Compound  Space group  Functional  Remark  Result
Sc₂Rh₄InGa  P4/mmm, #123  r²SCAN  metallic, and in good metals electrons carry most of the heat  Wiedemann–Franz estimate of κ_e at T = 300 K 80 W/mK; ratio of bulk modulus to shear modulus 2.04; longitudinal wave velocity 5.59 km/s; transverse sound velocity 3.04 km/s; average elastic wave velocity v_m 3.40 km/s; Debye temperature T_D 405 K; theoretical minimum κ_L 1.0 W/mK
Ba₂YSe₃  P3̄m1, #164  r2SCAN+rVV10  -  product of resistivity and electron mean free path along the least favourable axis 111 ×10⁻¹⁶ Ω m²
YBO₃  P1̄, #2  r²SCAN  -  nearest-neighbour B–O distance 1.35 Å; nearest-neighbour Y–O distance 2.21 Å
TaNb12Rh3  Pmmm  r²SCAN  -  N(E_F) with SOC 0.86 per eV per atom; cohesive energy with SOC 6.46 eV/atom
NiPt₃  Pmmm, #47  r²SCAN  -  absolute local spin moment on Ni including SOC 0.99 Bohr magnetons; absolute local spin moment on Pt including SOC 0.33 Bohr magnetons; total spin magnetization with SOC 1.88 μB per formula unit
Y₆AsS₅  C2/m, #12  r²SCAN  -  luminous transmittance T_lum for a 10 nm thin film 85 %; spectral width of the indefinite-permittivity range 0.00 eV; mean imaginary dielectric constant ε₂ due to interband transitions at wavelengths of 800 to 2500 nm 3.3
BaNp₂F₈  C2/m, #12  r²SCAN  -  electron DOS mass m_de 36 m_e; 300 K effective density of conduction-band states N_C 5.4e+21 per cm³; energy separation to the next conduction band of the same spin 0.00 eV; effective hole mass for density of states calculations 48 m_e; effective density of states in the valence band at 300 K 8.4e+21 per cm³; separation of the two highest valence bands in the VBM spin channel 0.00 eV
CaHf₂Zn₉  R3̄m, #166  r²SCAN  -  magnetic moment 0.12 μ_B/atom
LaMg₃Ag₂  P6/mmm, #191  r²SCAN  -  V/N 23.1 Å³/atom
CaPt₄Ge₁₂  Im3̄, #204  r²SCAN  -  interband contribution to ε_2 at 0.5 eV 137; interband contribution to ε_2 at 0.75 eV 72; interband contribution to ε_2 at 1 eV 58; interband contribution to ε_2 at 1.25 eV 31; interband contribution to ε_2 at 1.5 eV 15; interband contribution to ε_2 at 2 eV 12
C₁₅H₁₆ClNO₂S  P1̄, #2  r2SCAN+rVV10 shifted to the HSE06 gap  -  n (λ = 589 nm, E at 44° to c) 1.63; n (λ = 589 nm, E at 58° to c) 1.89; refractive index at 589 nm in a direction 29° from the a axis 1.96
AmSn(PO₄)₂  C2/m, #12  HSE  -  theoretical band gap E_g 0.92 eV
Cs₃Cu₂MnBr₈  P3̄m1, #164  r2SCAN+U+rVV10  -  charge-current spin polarization P_j 100 %
Sc₄Hf₃O₁₂  P1̄, #2  r²SCAN  -  electron effective mass along an axis tilted 17 degrees from [101̄] 2.4 m_e; electron effective mass along an axis tilted 22 degrees from [11̄0] 3.0 m_e; electron effective mass along an axis tilted 26 degrees from [111] 6.1 m_e
SrSi  Cmcm, #63  r²SCAN  -  mean imaginary dielectric constant ε₂ due to interband transitions at wavelengths of 800 to 2500 nm 7.4
LaScPt  P4/nmm, #129  r²SCAN  -  average atomic basin volume of lanthanum from Bader analysis 26.4 Å^3; average atomic basin volume of scandium from Bader analysis 11.8 Å^3; average atomic basin volume of platinum from Bader analysis 36.6 Å^3
CaPd₉In₂  P4/mmm, #123  r²SCAN  -  Ca 3d projected DOS at the Fermi level (states/eV per Ca atom) 0.21; Pd 4d projected DOS at the Fermi level (states/eV per Pd atom) 0.77; In 5s projected DOS at the Fermi level (states/eV per In atom) 0.21; In 5p projected DOS at the Fermi level (states/eV per In atom) 0.13
FrRbSeO3  P-3m1  r²SCAN  -  distance to the convex hull 0.0 meV atom⁻¹; density 5.16 g/cm3; formation energy with SOC -1.566 eV/atom
Ti₆MoIn₅  C2/m, #12  r²SCAN  -  product of resistivity and electron mean free path along the least favourable axis 47.3 ×10⁻¹⁶ Ω m²
NpPo  R3̄m, #166  r2SCAN+rVV10  -  interband contribution to ε_2 at 3 eV 4.8; interband contribution to ε_2 at 5 eV 10
Ca₄Pt₃Au  P4/mmm, #123  r²SCAN  -  Pt 5d orbital occupancy per atom 9.5; centroid of the occupied Pt 5d PDOS (E_F = 0) -2.70 eV; Au 5d orbital occupancy per atom 9.8; centroid of the occupied Au 5d PDOS (E_F = 0) -4.88 eV
Tm₄RhIn  F4̄3m, #216  r²SCAN  -  average net Bader charge per Tm atom 1.03 e; average net Bader charge per Rh atom -2.55 e; average net Bader charge per In atom -1.57 e
TbZn₂  Imma, #74  r²SCAN  -  average net Bader charge per Tb atom 1.48 e; average net Bader charge per Zn atom -0.74 e
Ba₆P₂NBr₃  C2/m, #12  r2SCAN+rVV10  -  effective mass of holes at 4° to the a-axis 6.7 m_e; hole effective mass along the b axis 8.9 m_e; valence-band hole effective mass at an angle of 4° to the reciprocal axis c* 21 m_e